DFT results

| crystal | symmetry | case | method | energy relative to the unstrained structure [meV atom⁻¹] | average of the two in-plane principal stresses (tension taken as positive) [GPa] |
|---|---|---|---|---|---|
| ScPb2TaO6 | Amm2, no. 38 | -2% biaxial strain in the (001) plane | DFT (r2SCAN) | 9.923 | -5.894 |